First-principles data

PBE predicts that HfGeSi2S8 in P3m1, No. 156 has a V/N of 42 Å³/atom.
PBE+D3(BJ) gives ordered NbMoSe2.5Te1.5 in Pm, No. 6 a V/N of 22 Å³/atom.
PET-OMat-S (machine-learned potential) predicts that IrRhCo2 in Cm, No. 8 (+2% uniaxial strain parallel to [010]) has a V/N of 13 Å³/atom.
PET-OMAD-S (machine-learned potential) gives IrPd2Au3 in C2/m a V/N of 16 Å³/atom.